formula	symmetry	case	functional	remark	result	experiment
(11-22)-oriented ruthenium surface	No. 194	surface relaxed with 1×1 periodicity, 16.0 Å slab terminated at a 1.14 Å interplanar gap	r²SCAN	-	work function Φ 4.6 eV	Ru (hcp, P63/mmc): work function = 4.52 eV (photoelectric)
Cu(100) with a top layer of composition Cu0.75Bi0.25	-	-	RPBE	the added element's arrangement is assumed	work function Φ 3.9 eV	-
(332)-oriented titanium nitride surface	No. 225	unreconstructed step, vicinal (111) with Ti-terminated terraces, lowest-energy edge in PBEsol at midway chemical potentials, least-coordinated atom Ti (3 neighbours), 0.67 extra N atoms per period compared with bulk and terraces	RPBE on rescaled PBEsol geometries	not checked against measurements	work function Φ 4.1 eV	TiN (Fm-3m): work function = 4.7 eV
(0001)-oriented IrAl3 surface	No. 194	Na3As prototype, 15.5 Å slab, stepped termination, in-plane cell a = 8.53 Å, b = 8.53 Å, γ = 60°	r²SCAN	r2SCAN probably overstates the clean faces' magnetism; may depend on the slab's thickness	work function Φ (the lower of its 2 distinct values) 3.8 eV; work function Φ (the higher of its 2 distinct values) 4.8 eV	-